## monoclinic hafnium(IV) oxide, substitutional indium on the hafnium site next to substitutional magnesium on the hafnium site (In_{Hf}–Mg_{Hf})
HSE06 hybrid DFT results
remark: the host may rearrange around In_Hf–Mg_Hf(0)
spin magnetic moment in the 0 charge state: 1 Bohr magnetons

## 4H-carborundum, silicon antisite on the carbon site next to substitutional vanadium on the silicon site
HSE06 hybrid DFT results
spin magnetic moment in the +3 charge state: 0 Bohr magnetons
spin magnetic moment in the +2 charge state: 1 Bohr magnetons
spin magnetic moment in the +1 charge state: 0 Bohr magnetons
spin magnetic moment in the 0 charge state: 1 Bohr magnetons
spin magnetic moment in the -1 charge state: 2 Bohr magnetons

## alpha-quartz silicon(IV) oxide, substitutional boron on the silicon site next to substitutional zirconium on the silicon site (B_{Si}–Zr_{Si})
HSE06 hybrid DFT results
remark: the host may rearrange around B_Si–Zr_Si(+1)
spin magnetic moment in the +1 charge state: 2 Bohr magnetons

## β-Ga2O3 [C2/m], Al on Ga's site next to Al on Ga's site
HSE06 hybrid DFT results
spin magnetic moment in the 0 charge state: 0 Bohr magnetons

## beta-trisilicon tetranitride, substitutional aluminum on the silicon site next to substitutional hafnium on the silicon site (Al_{Si}–Hf_{Si})
HSE06 hybrid DFT results
remark: some electrons of Al_Si–Hf_Si(-2) may be the host's own
spin magnetic moment in the -2 charge state: 1 Bohr magnetons

## alpha-gallium mononitride, substitutional cadmium on the gallium site next to a gallium-site vacancy (Cd_{Ga}–V_{Ga})
HSE06 hybrid DFT results
remark: Cd_Ga–v_Ga(-4) may not be converged; Cd_Ga–v_Ga can rearrange into a lower defect
spin magnetic moment in the -4 charge state: 0 Bohr magnetons

## monoclinic zirconium(IV) oxide [P2₁/c, monoclinic], substitutional yttrium on the zirconium site next to substitutional yttrium on the zirconium site (Y_{Zr}–Y_{Zr})
HSE06 hybrid DFT results
remark: the host may rearrange around Y_Zr–Y_Zr(+2)
spin magnetic moment in the +2 charge state: 2 Bohr magnetons

## ordered Hf₀.₅Zr₀.₅O₂ [Pc, monoclinic], substitutional lanthanum on the hafnium site next to substitutional magnesium on the hafnium site (La_{Hf}–Mg_{Hf}), an ordered alloy
HSE06 hybrid DFT results
remark: the host may rearrange around La_Hf–Mg_Hf(+2); another spin is within 0.1 eV
spin magnetic moment in the +2 charge state: 3 Bohr magnetons

## α-Al2O3 [R-3c], Ge on Al's site next to Ge on Al's site
HSE06 hybrid DFT results
remark: some electrons of Ge_Al–Ge_Al(-4) may be the host's own
spin magnetic moment in the -4 charge state: 0 Bohr magnetons